r²SCAN gives an O atom (bonded to 2 In and 1 Ga; 3.73 Å from the defect) at interstitial H (charge +1; as a hydroxyl; nearest metals Ga at 2.3 Å, Ga at 2.5 Å, Zn at 2.6 Å, In at 2.7 Å and Zn at 3.2 Å) in amorphous In-Ga-Zn oxide (In:Ga:Zn = 2:2:1) (remark: not checked against measurements; a learned potential made the glass; without the cell's charged background, about 0.2 eV higher per unit of positive charge; with the core hole its sign may differ) an initial-state O 1s core-level shift (CLS) from the mean O binding energy in the defect-free film of -0.02 eV and an O 1s BE shift (initial state only, same atom, defective minus pristine) of 0.06 eV.

r²SCAN gives an O atom (bonded to 3 In and 1 Zn; 3.22 Å from the defect) at interstitial H (charge -1; as a hydroxyl; nearest metals In at 2.7 Å, In at 2.8 Å, In at 2.9 Å, Ga at 2.9 Å and Ga at 2.9 Å) in amorphous In-Ga-Zn-O (In:Ga:Zn = 2:1:1) (remark: not checked against measurements; a learned potential made the glass; metals trap two of the electrons, and in HSE06 such forms are almost never as stable as charge +1; includes a lasting rearrangement of the glass; without the cell's charged background, about 0.2 eV higher per unit of positive charge; with the core hole its sign may differ) an initial-state O 1s core-level shift (CLS) from the mean O binding energy in the defect-free film of -0.19 eV and an O 1s BE shift (initial state only, same atom, defective minus pristine) of 0.00 eV.

r²SCAN predicts that an O atom (bonded to 1 In and 3 Ga; 3.99 Å from the defect) at interstitial H (charge +1; as a hydroxyl; nearest metals Ga at 2.4 Å, In at 2.7 Å, Ga at 2.8 Å, In at 2.9 Å and In at 3.1 Å) in indium gallium oxide (amorphous, 1 In per 1 Ga) (remark: not checked against measurements; a learned potential made the glass; includes a lasting rearrangement of the glass; without the cell's charged background, about 0.2 eV higher per unit of positive charge; with the core hole its sign may differ) has an initial-state O 1s core-level shift (CLS) from the mean O binding energy in the defect-free film of 0.07 eV and an O 1s BE shift (initial state only, same atom, defective minus pristine) of -0.02 eV.

r²SCAN gives an O atom (bonded to 1 Ga and 2 Zn; 2.64 Å from the defect) at an O vacancy holding two H (charge 0; as two H on metals; the missing O was bonded to 3 In and 1 Zn; nearest metals In at 2.1 Å, Zn at 2.3 Å, In at 2.5 Å, In at 2.6 Å and Zn at 3.4 Å) in amorphous In-Ga-Zn oxide (In:Ga:Zn = 1:1:2) (remark: not checked against measurements; a learned potential made the glass; includes a lasting rearrangement of the glass; with the core hole its sign may differ) an initial-state O 1s core-level shift (CLS) from the mean O binding energy in the defect-free film of 0.17 eV and an O 1s BE shift (initial state only, same atom, defective minus pristine) of -0.11 eV.

r²SCAN gives an O atom (bonded to 1 In, 1 Ga and 1 Zn; 3.10 Å from the defect) at interstitial H (charge +1; as a hydroxyl; nearest metals In at 2.6 Å, In at 2.7 Å, In at 2.7 Å, Zn at 2.7 Å and Zn at 3.6 Å) in low-density amorphous InGaZnO4 (5.24 g/cm³) (remark: not checked against measurements; a learned potential made the glass; without the cell's charged background, about 0.2 eV higher per unit of positive charge; with the core hole its sign may differ) an initial-state O 1s core-level shift (CLS) from the mean O binding energy in the defect-free film of 0.61 eV and an O 1s BE shift (initial state only, same atom, defective minus pristine) of 0.16 eV.

r²SCAN gives an O atom (bonded to 3 Ga; 3.45 Å from the defect) at interstitial H (charge -1; as a hydroxyl; nearest metals Ga at 2.4 Å, Ga at 2.5 Å, Ga at 2.5 Å, Ga at 2.6 Å and Ga at 2.7 Å) in non-crystalline Ga2O3 (remark: not checked against measurements; a learned potential made the glass; metals trap two of the electrons, and in HSE06 such forms are almost never as stable as charge +1; includes a lasting rearrangement of the glass; without the cell's charged background, about 0.2 eV higher per unit of positive charge; with the core hole its sign may differ) an initial-state O 1s core-level shift (CLS) from the mean O binding energy in the defect-free film of 0.05 eV and an O 1s BE shift (initial state only, same atom, defective minus pristine) of -0.30 eV.

r²SCAN predicts that an O atom (bonded to 2 In and 2 Zn; 3.41 Å from the defect) at an O vacancy holding one H (charge +1; as H on metal; the missing O was bonded to 1 In and 3 Zn; nearest metals Zn at 1.9 Å, In at 1.9 Å, Zn at 2.1 Å, Zn at 2.6 Å and Zn at 3.3 Å) in indium zinc oxide (amorphous, 1 In per 1 Zn) (remark: not checked against measurements; a learned potential made the glass; without the cell's charged background, about 0.2 eV higher per unit of positive charge; with the core hole its sign may differ) has an initial-state O 1s core-level shift (CLS) from the mean O binding energy in the defect-free film of -0.23 eV and an O 1s BE shift (initial state only, same atom, defective minus pristine) of 0.05 eV.

r²SCAN gives an O atom (bonded to 1 In, 1 Ga and 1 Zn; 3.01 Å from the defect) at an O vacancy (charge +2; the missing O was bonded to 2 In, 1 Ga and 1 Zn; nearest metals In at 2.1 Å, In at 2.3 Å, Ga at 2.4 Å, Zn at 2.9 Å and Ga at 3.3 Å) in amorphous In-Ga-Zn-O (In:Ga:Zn = 3:1:2) (remark: not checked against measurements; a learned potential made the glass; includes a lasting rearrangement of the glass; without the cell's charged background, about 0.2 eV higher per unit of positive charge; with the core hole its sign may differ) an initial-state O 1s core-level shift (CLS) from the mean O binding energy in the defect-free film of -0.04 eV and an O 1s BE shift (initial state only, same atom, defective minus pristine) of 0.01 eV.

r²SCAN gives an O atom (bonded to 4 In; 3.04 Å from the defect) at an O vacancy holding one H (charge +1; as H on metal; the missing O was bonded to 2 In, 1 Ga and 1 Zn; nearest metals In at 2.1 Å, Ga at 2.1 Å, In at 2.2 Å, Zn at 2.4 Å and Zn at 3.4 Å) in amorphous In-Ga-Zn-O (In:Ga:Zn = 4:1:1) (remark: not checked against measurements; a learned potential made the glass; without the cell's charged background, about 0.2 eV higher per unit of positive charge; with the core hole its sign may differ) an initial-state O 1s core-level shift (CLS) from the mean O binding energy in the defect-free film of 0.03 eV and an O 1s BE shift (initial state only, same atom, defective minus pristine) of 0.34 eV.

r²SCAN predicts that an O atom (bonded to 3 In and 1 Ga; 3.59 Å from the defect) at an O vacancy holding one H (charge +1; as H on metal; the missing O was bonded to 1 In and 2 Ga; nearest metals Ga at 2.1 Å, Ga at 2.5 Å, In at 3.1 Å, Ga at 3.2 Å and Ga at 3.6 Å) in indium gallium oxide (amorphous, 2 In per 1 Ga) (remark: not checked against measurements; a learned potential made the glass; without the cell's charged background, about 0.2 eV higher per unit of positive charge; with the core hole its sign may differ) has an initial-state O 1s core-level shift (CLS) from the mean O binding energy in the defect-free film of 0.51 eV and an O 1s BE shift (initial state only, same atom, defective minus pristine) of 0.25 eV.

r²SCAN predicts that an O atom (bonded to 4 In; 3.14 Å from the defect) at an O vacancy (charge +2; the missing O was bonded to 4 In; nearest metals In at 2.2 Å, In at 2.4 Å, In at 2.4 Å, In at 2.7 Å and In at 4.0 Å) in amorphous In2O3 (remark: not checked against measurements; a learned potential made the glass; without the cell's charged background, about 0.2 eV higher per unit of positive charge; with the core hole its sign may differ) has an initial-state O 1s core-level shift (CLS) from the mean O binding energy in the defect-free film of 0.42 eV and an O 1s BE shift (initial state only, same atom, defective minus pristine) of 0.00 eV.

r²SCAN predicts that an O atom (bonded to 2 In and 2 Zn; 3.20 Å from the defect) at an O vacancy (charge +2; the missing O was bonded to 3 In and 1 Zn; nearest metals In at 2.4 Å, In at 2.5 Å, Zn at 2.7 Å, In at 2.9 Å and Zn at 3.1 Å) in amorphous In-Ga-Zn-O (In:Ga:Zn = 5:1:6) (remark: not checked against measurements; a learned potential made the glass; without the cell's charged background, about 0.2 eV higher per unit of positive charge; with the core hole its sign may differ) has an initial-state O 1s core-level shift (CLS) from the mean O binding energy in the defect-free film of 0.34 eV and an O 1s BE shift (initial state only, same atom, defective minus pristine) of 0.07 eV.

r²SCAN gives an O atom (bonded to 1 Ga and 3 Zn; 2.59 Å from the defect) at interstitial H (charge +1; as a hydroxyl; nearest metals Zn at 2.3 Å, Zn at 2.4 Å, Zn at 2.4 Å, Zn at 2.6 Å and Zn at 2.7 Å) in amorphous In-Ga-Zn oxide (In:Ga:Zn = 1:1:4) (remark: not checked against measurements; a learned potential made the glass; includes a lasting rearrangement of the glass; without the cell's charged background, about 0.2 eV higher per unit of positive charge; with the core hole its sign may differ) an initial-state O 1s core-level shift (CLS) from the mean O binding energy in the defect-free film of -0.11 eV and an O 1s BE shift (initial state only, same atom, defective minus pristine) of -0.18 eV.

r²SCAN gives an O atom (bonded to 3 In; 3.71 Å from the defect) at interstitial H (charge -1; as a hydroxyl; nearest metals In at 2.4 Å, In at 2.6 Å, In at 2.6 Å, In at 2.9 Å and In at 3.0 Å) in amorphous In-Zn oxide (In:Zn = 5:1) (remark: not checked against measurements; a learned potential made the glass; it may ionize in a larger cell; metals trap two of the electrons, and in HSE06 such forms are almost never as stable as charge +1; includes a lasting rearrangement of the glass; without the cell's charged background, about 0.2 eV higher per unit of positive charge; with the core hole its sign may differ) an initial-state O 1s core-level shift (CLS) from the mean O binding energy in the defect-free film of -0.13 eV and an O 1s BE shift (initial state only, same atom, defective minus pristine) of 0.21 eV.

r²SCAN predicts that an O atom (bonded to 1 In and 2 Zn; to 1 In and 3 Zn without the defect; 3.32 Å from the defect) at an O vacancy (charge +2; the missing O was bonded to 1 In, 1 Ga and 1 Zn; nearest metals Zn at 2.0 Å, Ga at 2.5 Å, In at 2.5 Å, Zn at 3.2 Å and Ga at 3.6 Å) in amorphous In-Ga-Zn-O (In:Ga:Zn = 4:2:3) (remark: not checked against measurements; a learned potential made the glass; without the cell's charged background, about 0.2 eV higher per unit of positive charge; with the core hole its sign may differ) has an initial-state O 1s core-level shift (CLS) from the mean O binding energy in the defect-free film of -0.12 eV and an O 1s BE shift (initial state only, same atom, defective minus pristine) of -0.42 eV.

r²SCAN gives an O atom (bonded to 2 In and 2 Zn; 3.74 Å from the defect) at interstitial H (charge +1; as a hydroxyl; nearest metals Zn at 2.1 Å, Zn at 2.4 Å, In at 2.6 Å, In at 2.7 Å and Zn at 2.7 Å) in indium zinc oxide (amorphous, 1 In per 3 Zn) (remark: not checked against measurements; a learned potential made the glass; includes a lasting rearrangement of the glass; without the cell's charged background, about 0.2 eV higher per unit of positive charge; with the core hole its sign may differ) an initial-state O 1s core-level shift (CLS) from the mean O binding energy in the defect-free film of -0.54 eV and an O 1s BE shift (initial state only, same atom, defective minus pristine) of 0.06 eV.

r²SCAN gives an O atom (bonded to 4 In; 3.67 Å from the defect) at an O vacancy (charge 0; the missing O was bonded to 2 In and 2 Zn; nearest metals In at 1.8 Å, Zn at 2.0 Å, Zn at 2.1 Å, In at 2.4 Å and Zn at 3.2 Å) in amorphous In-Ga-Zn-O (In:Ga:Zn = 3:1:1) (remark: not checked against measurements; a learned potential made the glass; with the core hole its sign may differ) an initial-state O 1s core-level shift (CLS) from the mean O binding energy in the defect-free film of -0.01 eV and an O 1s BE shift (initial state only, same atom, defective minus pristine) of -0.27 eV.

r²SCAN gives an O atom (bonded to 1 In, 1 Ga and 1 Zn; 3.54 Å from the defect) at interstitial H (charge -1; as H on metal; nearest metals Zn at 1.7 Å, In at 1.8 Å, In at 2.4 Å, In at 3.1 Å and Zn at 3.6 Å) in amorphous In-Ga-Zn-O (In:Ga:Zn = 2:1:2) (remark: not checked against measurements; a learned potential made the glass; usually not the lowest form at this charge; without the cell's charged background, about 0.2 eV higher per unit of positive charge; with the core hole its sign may differ) an initial-state O 1s core-level shift (CLS) from the mean O binding energy in the defect-free film of -0.41 eV and an O 1s BE shift (initial state only, same atom, defective minus pristine) of 0.12 eV.

r²SCAN gives an O atom (bonded to 3 Ga; 1.81 Å from the defect) at interstitial H (charge +1; as a hydroxyl; nearest metals Ga at 2.4 Å, Zn at 2.5 Å, Ga at 2.7 Å, Ga at 2.8 Å and Zn at 2.8 Å) in gallium zinc oxide (amorphous, 2 Ga per 1 Zn) (remark: not checked against measurements; a learned potential made the glass; without the cell's charged background, about 0.2 eV higher per unit of positive charge; with the core hole its sign may differ) an initial-state O 1s core-level shift (CLS) from the mean O binding energy in the defect-free film of 0.64 eV and an O 1s BE shift (initial state only, same atom, defective minus pristine) of 0.54 eV.

r²SCAN gives interstitial H (charge +1) in amorphous In-Ga-Zn oxide (In:Ga:Zn = 1:3:6) (remark: not checked against measurements; a learned potential made the glass; without the cell's charged background, about 0.2 eV higher per unit of positive charge; with the core hole its sign may differ; some sites aren't minima in HSE06; some sites include a lasting rearrangement of the glass) an initial-state O 1s core-level shift (CLS) in binding energy versus the same atoms in the pristine host, averaged first over non-OH O within a 4 Å radius of the defect and then over 15 defect sites of 0.09 eV, an initial-state ΔEB(O 1s) (mean for non-hydroxyl O within 4 Å of the defect, referenced to the same atoms in the defect-free cell, lowest of 15 sites) of -0.13 eV and a ΔBE(O 1s) (initial state, with defect minus without for the same atoms, mean over non-OH O at r ≤ 4 Å from the defect, max over 15 sites) of 0.18 eV.

r²SCAN gives an O atom (neighbours Zn at 2.04 Å (which has 5 O), In at 2.08 Å (5 O), In at 2.14 Å (6 O), Zn at 2.22 Å (5 O)) in indium zinc oxide (amorphous, 2 In per 1 Zn) (quenched structure 1, no defects) (remark: not checked against measurements; a learned potential made the glass) an initial-state O 1s core-level shift (CLS) from the mean O binding energy in the defect-free film of -0.43 eV.

r²SCAN predicts that an O atom (bonded to 1 In and 3 Zn; 3.35 Å from the defect) at an O vacancy (charge 0; the missing O was bonded to 2 Ga and 1 Zn; nearest metals Ga at 1.6 Å, Ga at 1.7 Å, Zn at 1.8 Å, Ga at 3.7 Å and Zn at 3.9 Å) in amorphous In-Ga-Zn-O (In:Ga:Zn = 1:3:2) (remark: not checked against measurements; a learned potential made the glass; with the core hole its sign may differ) has an initial-state O 1s core-level shift (CLS) from the mean O binding energy in the defect-free film of -0.04 eV and an O 1s BE shift (initial state only, same atom, defective minus pristine) of 0.05 eV.

r²SCAN gives an O atom (bonded to 3 In and 1 Zn; 2.73 Å from the defect) at an O vacancy (charge 0; the missing O was bonded to 3 In and 1 Ga; nearest metals Ga at 1.4 Å, In at 1.8 Å, In at 2.3 Å, In at 2.9 Å and Ga at 3.7 Å) in amorphous In-Ga-Zn oxide (In:Ga:Zn = 3:2:1) (remark: not checked against measurements; a learned potential made the glass; the structure isn't a minimum in HSE06; with the core hole its sign may differ) an initial-state O 1s core-level shift (CLS) from the mean O binding energy in the defect-free film of 0.08 eV and an O 1s BE shift (initial state only, same atom, defective minus pristine) of 0.13 eV.

r²SCAN gives an O atom (bonded to 1 In, 1 Ga and 1 Zn; 2.63 Å from the defect) at an O vacancy holding one H (charge +1; as H on metal; the missing O was bonded to 1 In, 2 Ga and 1 Zn; nearest metals Ga at 1.8 Å, Zn at 2.0 Å, Ga at 2.3 Å, In at 2.6 Å and In at 3.3 Å) in amorphous In-Ga-Zn-O (In:Ga:Zn = 2:1:3) (remark: not checked against measurements; a learned potential made the glass; without the cell's charged background, about 0.2 eV higher per unit of positive charge; with the core hole its sign may differ) an initial-state O 1s core-level shift (CLS) from the mean O binding energy in the defect-free film of -0.08 eV and an O 1s BE shift (initial state only, same atom, defective minus pristine) of 0.17 eV.

r²SCAN gives an O atom (bonded to 3 In and 1 Zn; 3.96 Å from the defect) at an O vacancy holding one H (charge +1; as H on metal; the missing O was bonded to 3 In; nearest metals In at 2.1 Å, In at 2.3 Å, In at 2.4 Å, In at 2.9 Å and Zn at 3.2 Å) in amorphous In-Ga-Zn oxide (In:Ga:Zn = 10:1:1) (remark: not checked against measurements; a learned potential made the glass; without the cell's charged background, about 0.2 eV higher per unit of positive charge; with the core hole its sign may differ) an initial-state O 1s core-level shift (CLS) from the mean O binding energy in the defect-free film of 0.08 eV and an O 1s BE shift (initial state only, same atom, defective minus pristine) of -0.02 eV.

r²SCAN predicts that an O atom (bonded to 2 Ga and 1 Zn; 3.18 Å from the defect) at an O vacancy (charge +2; the missing O was bonded to 1 In and 2 Ga; nearest metals Ga at 2.4 Å, In at 2.5 Å, Ga at 2.9 Å, Ga at 2.9 Å and Ga at 3.3 Å) in amorphous In-Ga-Zn oxide (In:Ga:Zn = 1:4:1) (remark: not checked against measurements; a learned potential made the glass; without the cell's charged background, about 0.2 eV higher per unit of positive charge; with the core hole its sign may differ) has an initial-state O 1s core-level shift (CLS) from the mean O binding energy in the defect-free film of 0.23 eV and an O 1s BE shift (initial state only, same atom, defective minus pristine) of 0.21 eV.

r²SCAN predicts that an O atom (bonded to 2 In and 1 Ga; 3.27 Å from the defect) at interstitial H (charge +1; as a hydroxyl; nearest metals Ga at 2.4 Å, Ga at 2.5 Å, Ga at 2.8 Å, Ga at 2.8 Å and In at 3.2 Å) in amorphous In-Ga-Zn oxide (In:Ga:Zn = 2:3:1) (remark: not checked against measurements; a learned potential made the glass; without the cell's charged background, about 0.2 eV higher per unit of positive charge; with the core hole its sign may differ) has an initial-state O 1s core-level shift (CLS) from the mean O binding energy in the defect-free film of 0.07 eV and an O 1s BE shift (initial state only, same atom, defective minus pristine) of 0.22 eV.

r²SCAN predicts that an O atom (bonded to 3 In; 3.67 Å from the defect) at interstitial H (charge -1; as H on metal; nearest metals Zn at 1.7 Å, In at 1.9 Å, In at 2.9 Å, Zn at 3.1 Å and In at 3.5 Å) in amorphous In-Ga-Zn-O (In:Ga:Zn = 5:1:3) (remark: not checked against measurements; a learned potential made the glass; usually not the lowest form at this charge; includes a lasting rearrangement of the glass; without the cell's charged background, about 0.2 eV higher per unit of positive charge; with the core hole its sign may differ) has an initial-state O 1s core-level shift (CLS) from the mean O binding energy in the defect-free film of -0.86 eV and an O 1s BE shift (initial state only, same atom, defective minus pristine) of -0.01 eV.

r²SCAN predicts that an O atom (bonded to 2 Ga and 1 Zn; 3.50 Å from the defect) at an O vacancy (charge +2; the missing O was bonded to 1 In and 2 Ga; nearest metals In at 1.8 Å, Ga at 2.1 Å, Ga at 2.9 Å, Zn at 3.2 Å and Ga at 3.3 Å) in amorphous In-Ga-Zn-O (In:Ga:Zn = 1:2:1) (remark: not checked against measurements; a learned potential made the glass; without the cell's charged background, about 0.2 eV higher per unit of positive charge; with the core hole its sign may differ) has an initial-state O 1s core-level shift (CLS) from the mean O binding energy in the defect-free film of 0.04 eV and an O 1s BE shift (initial state only, same atom, defective minus pristine) of 0.07 eV.